Calculated properties

DFT-HSE06 run on w-aluminium nitride, vacancy-Hf pair (VN–HfAl), charge +1, spin 1/2, about Cs symmetry, nucleus: Al with 4 N at 1.87 to 1.90 Å, 3.28 Å from the atom with the most spin, mean of 2 alike (remark: the isotropic part lacks core polarization) finished: ²⁷Al isotropic hyperfine coupling constant = 10.5 MHz, ²⁷Al anisotropic hyperfine constant b (A∥ = a + 2b) = 0.90 MHz
PBEsol on HSE06 geometries run on alpha-aluminium oxide [R-3c], H-Ga pair (H_i–Ga_Al), charge 0, spin 1/2, about C3 symmetry, nucleus: Al with 6 O at 1.85 to 1.99 Å, 2.79 Å from the atom with the most spin, mean of 6 alike (remark: this charge is never the stable one; the isotropic part lacks core polarization) finished: ²⁷Al isotropic hyperfine coupling constant = -2.95 MHz, ²⁷Al anisotropic hyperfine constant b (A∥ = a + 2b) = 0.61 MHz